Simulation summary

SrCu<sub>3</sub>Mn<sub>4</sub>O<sub>12</sub> (space group No. 204) by r2SCAN+U -> cell volume per atom 9.5 Å³ per atom
tungsten diarsenide (space group No. 12) by r²SCAN -> cell volume per atom 17.0 Å³ per atom
ZnGaSnSb<sub>3</sub> (space group No. 122) by r²SCAN -> cell volume per atom 30.7 Å³ per atom
lithium titanyl arsenate (space group No. 62) by HSE -> cell volume per atom 11.6 Å³ per atom
NaNi4H8 (space group I-4m2) by r²SCAN -> cell volume per atom 8.2 Å³ per atom
HfZr2Si2 (space group P4/mbm) by r²SCAN -> cell volume per atom 18.5 Å³ per atom
CsAsCl<sub>4</sub> (space group No. 57) by r²SCAN -> cell volume per atom 34.0 Å³ per atom
Pd<sub>4</sub>Al<sub>3</sub>Ge (space group No. 146) by r²SCAN -> cell volume per atom 14.6 Å³ per atom